Calculated properties

| Compound | Space group | System | Theory | WF [eV] |
|---|---|---|---|---|
| NiPd2Si3 (nickel palladium silicide) | Pnma, No. 62 | (013) face, NM calculation | DFT-r2SCAN | 4.8 |
| Mn4ScN5 (manganese scandium nitride) | C2/m, No. 12 | (31-2) face | DFT-r2SCAN | 3.4 |
| (001)-oriented La2SbN surface | P4/nmm, No. 129 | - | r2SCAN+rVV10 | 3.6 |
| (100)-oriented intermetallic Sr3NiCu3 surface | C2/m, No. 12 | NM calculation | DFT-r2SCAN | 2.5 |